Computed values

[HISS+SOC] chalcopyrite silver aluminium selenide, at 1 gigapascals: calculated band-gap energy = 2.8 eV [observed: AgAlSe2 (chalcopyrite, I-42d) at ambient pressure: band gap = 2.55 eV]
[HSE12s] barium strontium antimonide Ba₂SrSb₂ (P-3m1, #164): calculated band-gap energy = 0.6 eV
[DFT-r2SCAN] zirconium indium nitride Zr₂InN (R-3m, #166): E_f = -1.2 eV atom⁻¹
[DFT-HSE06] nickel(II) oxide (R-3m, #166), ε_[1-100] = -1%, uniaxial: highest Γ-point phonon frequency of the simulation cell = 558.1 cm⁻¹, highest spin moment of any atom = 1.699 μ_B, strain-induced change in total energy = 0.777 meV per atom, uniaxial stress σ (positive in tension) = -2.682 GPa [observed: unstrained NiO (NaCl type, rhombohedrally distorted, R-3m): ordered moment = 1.8 μB (for Ni)]